{"compound": "tetragonal La2Pd4As3P", "space_group": "P-4m2", "system": "point defect As_Pd^× (site 2 of 3), 40-atom cell", "method": "r2SCAN meta-GGA", "average outward relaxation of the first-neighbor shell around the defect [Å]": 0.200, "largest displacement of a host atom [Å]": 0.397}
{"compound": "tetragonal La5CoSn", "space_group": "P4/mmm", "system": "point defect Rh_Co, 1 in 4", "method": "PET-OMat-S (machine-learned potential)", "substitutional energy [eV]": -1.30}